bare (0001)-oriented cobalt surface, surface Co atom (bonded to 9 Co, and to O of the adsorbate; 0.1 Å above the adsorbate-free surface's top heavy atom) beside intact adsorbed H2O, adsorbate coverage of 1.19 per nm² by PBEsol ΔSCF on r2SCAN+rVV10 geometries (remark: about the mean of a spin-split line) -> XPS chemical shift of Co 2p3/2 from the substrate component -0.15 eV